First-principles data

Calculations on BaFe2(P2O7)2 (space group P-1) with HSE yield a computed band gap of 4.16 eV.
Calculations on interstitial H in LuSc4RhPd3Cu (space group P4/nmm) with r²SCAN yield a binding energy of one added H atom of 1.10 eV, a volume that one added H atom takes up of 0.4 Å³ and a change of the cell's net moment with one H atom added of 0.00 μB.
With r²SCAN+rVV10, we obtain for InSe<sub>3</sub> (space group No. 1) a shear modulus of 9 GPa and a Young's modulus of 24 GPa.
With r²SCAN+rVV10, we obtain for Mg<sub>2</sub>Pt<sub>2</sub>W<sub>3</sub>MoS<sub>16</sub> (space group No. 35) a shear modulus of 7 GPa and a Young's modulus of 18 GPa.